At the DFT-PBEsol level, a Ga-on-Pt substitution (site 5 of 7) in Pt7Ag5 [Cm, no. 8] (substitution level 1/21) shows a density of states within about 0.4 eV of the Fermi level of 0.775 states/eV per atom. At the DFT-PBEsol level, Cd2HgSSe2(1 1 0) [Cmc21, no. 36] (12.8-Å-thick slab) shows an ionization potential of 5.7 eV. At the rVV10 level, ZnBi2F12 [P-1, no. 2] shows a lowest optical phonon at the zone centre (negative if imaginary) of 60.71 cm⁻¹. At the DFT-r2SCAN level, the (110) surface of Zr6C3N2 [C2/m] (4.7 Å film) shows a density of states within about 0.2 eV of the Fermi level of 0.595 states/eV per atom. At the r2SCAN+SOC level, Zr2Ru3PdSi3(1 1 0) [Amm2, no. 38] (5.3-Å-thick slab) shows a calculated band gap of 0.0 eV. According to PET-OMAD-S (machine-learned potential), a neutral Te-on-Ag antisite in AgTl3Te2 [P21/c] (24-atom cell, from the pure elements) has a formation energy of 0.7 eV. According to DFT-r2SCAN, the (100) surface of MoNi5 [Cmmm] (3.6 Å film) has a mean distance to the nearest neighbour of 2.380 Å, a distance between the film's outermost nuclei of 1.917 Å and a shortest distance between two atoms of 2.352 Å. At the DFT-r2SCAN level, SrCaAu3Ag [C2] shows a formation energy of -0.7 eV/atom. According to DFT-HSE06, a neutral Sn-on-Ta antisite (6-fold site) in Ta4B3Sn [P63/mmc] (48-atom cell, from the pure elements) (remark: doubtful: it includes the strain energy of another functional's geometry) has a formation energy of 6.5 eV. According to r2SCAN+SOC, the (010) surface of Mg3IrCu [Cmcm] (16.4 Å film) has a density of states within about 0.2 eV of the Fermi level of 0.358 states/eV per atom. At the DFT-PBEsol level, Zr5AgSn3 [P63/mcm, no. 193] shows a density of states within about 0.4 eV of the Fermi level of 0.722 states/eV per atom, a shear modulus (Hill average) of 61.61 GPa, a Young's modulus (Hill average) of 157.7 GPa, an elastic constant C11 of 216.9 GPa, an elastic constant C12 of 89.64 GPa and an elastic constant C13 of 60.31 GPa. According to r2SCAN+rVV10, an Au-on-Ag substitution (site 6 of 6) in Ag2Cu [P3m1, no. 156] (substitution level 1/24) has a density of states within about 0.4 eV of the Fermi level of 0.260 states/eV per atom. According to PET-OMat-S (machine-learned potential), Na4La2TcReN8 [C2] has a highest zone-centre vibration of the computed cell of 921.2 cm⁻¹. At the WC level, AuAsTe(0 0 1) [C2/m, no. 12] (11.8-Å-thick slab) shows a calculated band gap of 0.0 eV. According to r2SCAN+SOC, a neutral Te interstitial in Sc4GaTe2Se [P2/m, no. 10] (periodic cell with 32 atoms) (remark: doubtful: a label or description may not fit the structure that was computed) has a density of states within about 0.4 eV of the Fermi level of 0.455 states/eV per atom. At the DFT-PBEsol level, SrZnGa [P63/mmc, no. 194] (remark: doubtful: it relaxed to a cell whose proportions differ from the given one's by over 8%; without LO-TO splitting) shows a highest zone-center phonon of 177 cm-1. At the r2SCAN+SOC level, a neutral Se vacancy in CuGaSnSe4 [I-4] (35-atom cell, from the pure elements) (remark: doubtful: it includes the strain energy of another functional's geometry) shows a formation energy of 1.9 eV. According to DFT-HSE06, a neutral P-on-Ga antisite (next to 3 As and 1 P) in Ga3PAsSb [P3m1, no. 156] (periodic cell with 36 atoms) has a calculated gap between filled and empty levels of 0.000 eV, a net spin moment of the cell of 0.000 μB and a largest spin moment on one atom of 0.000 μB. According to DFT-PBEsol, a Cl-on-P substitution (site 2 of 2) in Y6P3TeSe2 [P-1, no. 2] (substitution level 1/9) has a density of states within about 0.4 eV of the Fermi level of 0.348 states/eV per atom. At the DFT-r2SCAN level, Na2HfI6 [R-3, no. 148] (remark: doubtful) shows an electron effective mass of 1.64 m_e. At the GAM level, a neutral Al-on-Co antisite (8-fold site) in Ru2Co3Al5 [P4/mmm, no. 123] (relative to the pure elements, supercell of 40 atoms) (remark: doubtful: it includes the strain energy of another functional's geometry) shows a formation energy of 0.8 eV. According to optB88-vdW, orthorhombic KNbO3 (remark: doubtful) has a hole mass (harmonic mean over directions) of 1.612 m_e. At the MS-B86bl level, PtPS(0 0 1) [P213, no. 198] (8.7-Å-thick slab) (remark: doubtful: it includes the strain energy of another functional's geometry) shows a surface energy of 0.2 J/m2. According to B1WC, a B-on-Sb substitution (site 1 of 2) in GeSb2Te4 [R3m, no. 160] (substitution level 1/8) (remark: doubtful) has a calculated widest gap near the Fermi level of 0.474 eV and a calculated gap between filled and empty levels of 0.474 eV. At the DFT-PBEsol level, La4ZnAl2 [R-3m, no. 166] shows an elastic constant C33 of 80.37 GPa, an elastic constant C44 of 13.84 GPa, a Poisson's ratio (Hill average) of 0.334, a longitudinal speed of sound in a polycrystal of 3.371 km/s, a transverse speed of sound in a polycrystal of 1.685 km/s and an elastic Debye temperature of 183.8 K. According to LDA+U, N substituting for O (site 3 of 3) in a sheet of NpSeO5 (10% N) (remark: doubtful) has an ionization potential of 7.4 eV. According to DFT-r2SCAN, a Co-on-Rh substitution in CaYRh4Ge4 [Cmmm, no. 65] (substitution level 1/12) has a density of states within about 0.4 eV of the Fermi level of 0.433 states/eV per atom. At the DFT-r2SCAN level, the (100) surface of In3Sn [I4/mmm] (7.0 Å film) shows a surface energy of 0.4 J/m2. According to MS2, Co3SiGe2 [P-3m1, no. 164] has a density of states within about 0.4 eV of the Fermi level of 0.247 states/eV per atom, a spin polarisation near the Fermi level of 18.35 % and a largest spin moment on one atom of 0.939 μB. At the DFT-PBEsol level, WSnS3Se(1 1 0) [Imm2, no. 44] (15.3-Å-thick slab) shows a surface energy of 0.3 J/m2. According to DFT-r2SCAN, K2Ca2AsP [P4mm, no. 99] has a volume of 32 Å³/atom. According to OFR2, a neutral Al vacancy (site 1 of 6) in Ir3RhAl6 [P3m1] (30-atom cell) has a density of states within about 0.4 eV of the Fermi level of 0.441 states/eV per atom.